[r²SCAN] Ba4Ir3O10 [Cmce], (010) surface, ending in O over Ba and Ir: direction-averaged surface stress (tensile positive) = 0.9 N/m
[HSE06] IrBrF₂ [C2/m, #12]: computed single-layer band gap = 3.25 eV
[r²SCAN+rVV10] Ca₂YGaTe₅ [Cmc2₁, #36], (1 0 0) surface plane, terminated by Ca₂YGaTe₅ over Ca₂YGaTe₅: occupied surface-state level above the bulk VBM = 0.28 eV, direction-averaged surface stress (tensile positive) = 0.1 N/m
[r²SCAN+rVV10] BaPd₂SnBi [P2₁/m, #11], (0 1 0) surface plane, terminated by BaPd₂SnBi over BaPd₂SnBi: direction-averaged surface stress (tensile positive) = 1.6 N/m
[r²SCAN] monoclinic hafnia [P2₁/c, #14], complex formed by a sulfur atom occupying an oxygen lattice site and a scandium atom occupying a hafnium lattice site (remark: S_O–Sc_Hf(+5) may not be converged; the host may rearrange around S_O(+6); S_O(+6) may not be converged; a level of S_O–Sc_Hf may be missing): E_bind (S_O (q = +6) + Sc_Hf (q = -1) -> (S_O-Sc_Hf) (q = +5), isolated defects minus complex) = 1.99 eV
[r²SCAN] Ge₇Si₂₅ [P1, #1], (-2 1 2) surface plane, terminated by Ge₂Si₁₄ over Ge₅Si₁₁: vacuum work function = 4.84 eV
[r²SCAN] Sc4InN3 [P63/mmc]: volume per atom = 14.2 Å^3/atom
[r²SCAN] HfCrP [Pnma, #62], neutral hafnium vacancy, hafnium chemical potential at its upper limit: E_f = 2.89 eV
[r²SCAN+U] Ba₂FeWO₆ [R-3m, #166], neutral barium vacancy, Wyckoff position 6c at (0, 0, 0.13), Ba-rich limit: E_f = 5.49 eV
[r²SCAN with HSE06 band edges] magnesium scandium selenide spinel, selenium interstitial: ZPL position for electron capture by a center of charge +1 = 1.81 eV, Franck–Condon relaxation energy on electron trapping by the +1 charge state = 0.36 eV, average phonon energy for electron capture in charge state +1 = 26 meV, lower bound to the Huang-Rhys S factor for electron capture at a centre in charge state +1 = 13.8, classical electron capture barrier ΔEb (initial charge +1) = 1.46 eV, peak emission energy Eem for electron capture at charge +1 (if radiative) = 1.45 eV
[r²SCAN+rVV10] NiCoP₂S₆ [C2, #5]: layer thickness between outermost atomic planes = 3.07 Å, monolayer strain on release from the crystal = 0.0 %, bulk interlayer spacing = 6.33 Å, closest interlayer contact distance = 3.72 Å
[r²SCAN with HSE06 band edges] gahnite (zinc aluminate), magnesium atom occupying an aluminum lattice site, defect formation energy minimized over growth conditions (remark: further charges may be stable): defect formation energy at mid-gap = -0.13 eV
[r²SCAN+rVV10] Te₂O₃F₂ [P-1, #2], self-trapped electron: polaron binding energy = 0.79 eV, trap level below the conduction band edge = 2.72 eV, distortion energy E_dist = 1.93 eV, migration barrier = 0.55 eV
[r²SCAN with HSE06 band edges] Mg₂GeSiN₄ [Pmn2₁, #31], germanium vacancy: (2−/−) level relative to the valence band maximum = 2.39 eV, (2−/−) level's depth below the conduction band minimum = 1.58 eV, (4−/3−) level relative to the valence band maximum = 3.54 eV, (4−/3−) level's depth below the conduction band minimum = 0.43 eV
[r²SCAN+rVV10] AgVO₃·H₂O [Pnma, #62]: E_form = -1.52 eV/atom
[PBE0] wurtzite zinc(II) oxide [P6₃mc, #186], complex formed by a silver atom occupying a zinc lattice site and a nitrogen atom occupying an oxygen lattice site (remark: the host may rearrange around N_O(+3)): E_bind (Ag_Zn (q = 0) + N_O (q = +3) -> (Ag_Zn-N_O) (q = +3), isolated defects minus complex) = 1.56 eV
[HSE06] IGZO [P2/m, #10], complex formed by an oxygen vacancy and a hydrogen interstitial, long-range-ordered alloy (remark: shallow levels aren't counted): most negative thermodynamically stable charge state = 1 e
[r²SCAN+rVV10] boron thiophosphate [I222, #23], (0 1 0) surface plane, terminated by 2 S over BP: outward shift δz of outer S atoms with respect to mid-slab = 0.10 Å
[r²SCAN] C [Fd-3m], interstitial H next to interstitial H (remark: at or just beyond a band edge in HSE06): (0/2+) level relative to the valence band maximum = -0.45 eV
[r²SCAN with HSE06 band edges] Sr₃WN₄ [Pmn2₁, #31], tungsten vacancy, defect formation energy minimized over growth conditions: defect formation energy at mid-gap = 4.27 eV
[r²SCAN+rVV10 on a learned potential's paths] CdGaSbS [R3m, #160], cadmium diffusion via vacancies, ion charge: 2, path: the easiest: migration energy ΔEm = 0.81 eV
[r²SCAN with HSE06 band edges] Si₂(CN₂)N₂ [Aea2, #41], zirconium atom occupying a carbon lattice site (remark: further charges may be stable): (+/2+) level relative to the valence band maximum = 0.43 eV, (+/2+) level's depth below the conduction band minimum = 5.35 eV, (0/+) level relative to the valence band maximum = 1.90 eV, (0/+) level's depth below the conduction band minimum = 3.88 eV
[r²SCAN+rVV10 with HSE06 band edges] Cd₂ZnTe₃ [Cc, #9], cadmium vacancy, 4a (0, 0.08, 0) (remark: further charges may be stable): (0/2+) level relative to the valence band maximum = 0.01 eV, (0/2+) level's depth below the conduction band minimum = 1.75 eV, (2−/0) level relative to the valence band maximum = 0.34 eV, (2−/0) level's depth below the conduction band minimum = 1.42 eV
[DD-RSH-CAM] ordered Cd₀.₂Zn₀.₈Se [R3m, #160], aluminum atom occupying a zinc lattice site, 3a (0, 0, 0.2): (0/+) level relative to the valence band maximum = 2.44 eV, (0/+) level's depth below the conduction band minimum = 0.02 eV